DFT results

PBEsol gives a (0001) film of TaGe2 (about 11 Å thick, with Si for the outermost Ge) a mean NN distance of 2.583 Å, a z_max − z_min of the atomic positions of 9.179 Å and a distance from a substituent to the closest unsubstituted atom of the slab of 2.688 Å. LDA predicts that the Nb(110) surface (9.2 Å thin film) has a mean NN distance of 2.713 Å, a height difference between the highest and lowest nuclei in the film of 6.679 Å and a shortest nearest-neighbor distance of 2.713 Å. PBE+D3(BJ) predicts that a 2D form of monoclinic BiSbSeTe2 (space group No. 12) (2 monolayers) has a mean NN distance of 2.994 Å, a z_max − z_min of the atomic positions of 17.10 Å and a mean interlayer spacing ⟨d⟩ of 9.905 Å. PBE gives the trigonal NiCu2Al(11-20) surface (space group No. 156) (5.3 Å thin film) a mean NN distance of 2.424 Å, a height difference between the highest and lowest nuclei in the film of 4.265 Å and a shortest nearest-neighbor distance of 2.342 Å. LDA predicts that the CdTe(110) surface (9.1 Å thin film) has a mean NN distance of 2.741 Å, a height difference between the highest and lowest nuclei in the film of 7.309 Å and a shortest nearest-neighbor distance of 2.734 Å. PBE gives the orthorhombic MoCr2Ge6(001) surface (space group No. 21) (13.4 Å thin film) (remark: doubtful) a mean NN distance of 2.511 Å, a height difference between the highest and lowest nuclei in the film of 11.47 Å and a shortest nearest-neighbor distance of 2.393 Å. PBEsol gives the monoclinic NiAu(001) surface (space group No. 12) (17.1 Å thin film) a mean NN distance of 2.526 Å, a height difference between the highest and lowest nuclei in the film of 15.63 Å and a shortest nearest-neighbor distance of 2.425 Å. PBE predicts that the γ-TiAl(110) surface (10.0 Å thin film) has a mean NN distance of 2.795 Å, a height difference between the highest and lowest nuclei in the film of 7.941 Å and a shortest nearest-neighbor distance of 2.783 Å.